Computed values

## amorphous ternary oxide containing indium and gallium in a mole ratio of 1 to 1, O atom (of a hydroxyl; neighbours Ga at 2.03 Å (which has 5 O), Ga at 2.10 Å (5 O), In at 2.31 Å (6 O); H at 0.971 Å; 0.97 Å from the defect) at interstitial H (charge +1; as a hydroxyl; nearest metals Ga at 2.5 Å, In at 2.6 Å, Ga at 2.6 Å, Ga at 2.7 Å and In at 2.8 Å)
LAK ΔSCF on r2SCAN geometries results
remark: a learned potential made the glass; includes a lasting rearrangement of the glass; without the cell's charged background, about 0.2 eV higher per unit of positive charge
core-level O 1s binding-energy shift (relative to its element's mean in the defect-free film): 1.59 eV

## a-Al2O3/a-InGa3Zn2O8 stack, O atom (bonded to 3 Al at 1.80 to 2.06 Å; 5.1 Å from the defect's centre; 3.2 Å into the amorphous Al2O3 from the interface) at an O vacancy (charge 0; 1.2 Å into the amorphous Al2O3 from the interface) in a stack
r2SCAN ΔSCF on HSE06 geometries results
remark: atoms' shifts narrowly missed their lab check; one small model of the interface; includes a wider rearrangement of the stack; atoms move off their sites
core-level O 1s binding-energy shift (relative to the same atom without the defect): 0.51 eV

## a-Al2O3/a-InGaZnO4 stack, O atom (bonded to 1 H at 0.96 Å, 1 In at 2.14 Å and 1 Zn at 2.26 Å; bonded to the added H; 4.7 Å into the amorphous InGaZnO4 from the interface) at C on O's site with added H (charge +5; 2.7 Å into the amorphous InGaZnO4 from the interface) in a stack
PBEsol ΔSCF on HSE06 geometries results
remark: atoms' shifts narrowly missed their lab check; one small model of the interface; includes a wider rearrangement of the stack; atoms move off their sites
core-level O 1s binding-energy shift (relative to the mean line inside the amorphous InGaZnO4 without the defect): 1.61 eV
initial-state part of the O 1s shift (relative to the mean line inside the amorphous InGaZnO4 without the defect): 0.93 eV
final-state (screening) part of the O 1s shift (relative to the mean line inside the amorphous InGaZnO4 without the defect): 0.68 eV

## amorphous ternary oxide containing gallium and zinc in a mole ratio of 1 to 2, O atom (of a hydroxyl; neighbours Zn at 1.96 Å (which has 4 O), Zn at 2.02 Å (4 O), Zn at 2.27 Å (4 O); H at 0.990 Å; 0.99 Å from the defect) at interstitial H (charge +1; as a hydroxyl; nearest metals Zn at 2.3 Å, Zn at 2.5 Å, Ga at 2.6 Å, Zn at 2.8 Å and Ga at 2.9 Å)
r2SCAN ΔSCF results
remark: a learned potential made the glass; includes a lasting rearrangement of the glass; without the cell's charged background, about 0.2 eV higher per unit of positive charge
core-level O 1s binding-energy shift (relative to its element's mean in the defect-free film): 0.94 eV